Calculated properties

Within DFT-r2SCAN, Sn on Hf's site in amorphous Hf41Si11N48 (mean over sites) (remark: not checked against measurements; a learned potential made the glass; other atoms move most in some hops; some hops end in hardly any well; some hops differ from the host atom's; sites were chosen for an easy hop of the host's atom) is found to have a vacancy-hop activation energy relative to Hf self-diffusion (migration barrier difference minus binding energy) of -1.26 eV.